DFT results

TASK on r²SCAN geometries predicts that 3C-SiC:Al (F-43m, [Al] = 1.5×10²¹ cm⁻³, 3.12% of C sites) (regularly spaced neutral dopants, constrained to the pristine r2SCAN cell, no SO coupling) (remark: not checked against measurements; the valence band edge is ill-defined) has a calculated mean energy of the second-lowest majority-spin impurity band in the gap (above the valence band edge) of 1.10 eV, a calculated bottom of the second-lowest majority-spin impurity band in the gap (above the valence band edge) of 0.99 eV, a calculated top of the second-lowest majority-spin impurity band in the gap (above the valence band edge) of 1.27 eV, a filling of the second-lowest majority-spin impurity band in the gap of 100 %, a share on Al of the second-lowest majority-spin impurity band in the gap of 19 % and a share on Al's neighbors of the second-lowest majority-spin impurity band in the gap of 28 %.
r²SCAN gives 4H-SiC (P63mc) with a substitutional Sb concentration of 3.0×10²¹/cm³ (6.25% of C lattice sites) (ordered neutral h-site dopants, 4 Si neighbors, undoped-host lattice (r2SCAN), site sym. 3m, w/o SOC) (remark: not checked against measurements; another form is close in energy, and other methods may prefer it; the valence band edge is ill-defined) a calculated mean energy of the second-lowest majority-spin impurity band in the gap (above the valence band edge) of 0.92 eV, a calculated bottom of the second-lowest majority-spin impurity band in the gap (above the valence band edge) of -0.050 eV, a calculated top of the second-lowest majority-spin impurity band in the gap (above the valence band edge) of 1.78 eV, a filling of the second-lowest majority-spin impurity band in the gap of 99 %, a share on Sb of the second-lowest majority-spin impurity band in the gap of 43 % and a share on Sb's neighbors of the second-lowest majority-spin impurity band in the gap of 20 %.
r²SCAN gives 4H-SiC (P63mc) with a substitutional Bi concentration of 3.0×10²¹/cm³ (6.25% of C lattice sites) (ordered neutral h-site dopants, 4 Si neighbors, undoped-host lattice (r2SCAN), site sym. 3m, w/o SOC) (remark: not checked against measurements; another form is close in energy, and other methods may prefer it; the valence band edge is ill-defined) a calculated mean energy of the second-lowest majority-spin impurity band in the gap (above the valence band edge) of 1.14 eV, a calculated bottom of the second-lowest majority-spin impurity band in the gap (above the valence band edge) of 0.31 eV, a calculated top of the second-lowest majority-spin impurity band in the gap (above the valence band edge) of 2.20 eV, a filling of the second-lowest majority-spin impurity band in the gap of 97 %, a share on Bi of the second-lowest majority-spin impurity band in the gap of 32 % and a share on Bi's neighbors of the second-lowest majority-spin impurity band in the gap of 24 %.
HSE06 on r²SCAN geometries predicts that molybdenum-doped SnO₂ (space group P42/mnm) with 4.17% of the tin substituted (1.1×10²¹ dopant atoms/cm³) (regularly spaced neutral dopants, constrained to the pristine r2SCAN cell, no SO coupling) (remark: not checked against measurements) has a calculated mean energy of the second-lowest majority-spin impurity band in the gap (above the valence band edge) of 2.18 eV, a calculated bottom of the second-lowest majority-spin impurity band in the gap (above the valence band edge) of 2.16 eV, a calculated top of the second-lowest majority-spin impurity band in the gap (above the valence band edge) of 2.20 eV, a filling of the second-lowest majority-spin impurity band in the gap of 100 %, a share on Mo of the second-lowest majority-spin impurity band in the gap of 70 % and a share on Mo's neighbors of the second-lowest majority-spin impurity band in the gap of 21 %.
HSE06 on r²SCAN geometries gives 4H-SiC (P63mc) with Al on 2.78% of the C sites (1.3×10²¹ cm⁻³) (periodic array of neutral dopants, site beside 4 Si (quasi-cubic), at the undoped r2SCAN lattice, site symmetry 3m, no spin-orbit coupling) (remark: not checked against measurements; another form is close in energy, and other methods may prefer it) a calculated mean energy of the second-lowest majority-spin impurity band in the gap (above the valence band edge) of 1.32 eV, a calculated bottom of the second-lowest majority-spin impurity band in the gap (above the valence band edge) of 1.06 eV, a calculated top of the second-lowest majority-spin impurity band in the gap (above the valence band edge) of 1.56 eV, a filling of the second-lowest majority-spin impurity band in the gap of 100 %, a share on Al of the second-lowest majority-spin impurity band in the gap of 20 % and a share on Al's neighbors of the second-lowest majority-spin impurity band in the gap of 30 %.
HSE06 on r²SCAN geometries predicts that 4H-SiC (P63mc) with a substitutional In concentration of 3.0×10²¹/cm³ (6.25% of C lattice sites) (ordered neutral h-site dopants, 4 Si neighbors, undoped-host lattice (r2SCAN), site sym. 3m, w/o SOC) (remark: not checked against measurements; another form is close in energy, and other methods may prefer it) has a calculated mean energy of the second-lowest majority-spin impurity band in the gap (above the valence band edge) of 1.84 eV, a calculated bottom of the second-lowest majority-spin impurity band in the gap (above the valence band edge) of 1.39 eV, a calculated top of the second-lowest majority-spin impurity band in the gap (above the valence band edge) of 2.14 eV, a filling of the second-lowest majority-spin impurity band in the gap of 100 %, a share on In of the second-lowest majority-spin impurity band in the gap of 33 % and a share on In's neighbors of the second-lowest majority-spin impurity band in the gap of 25 %.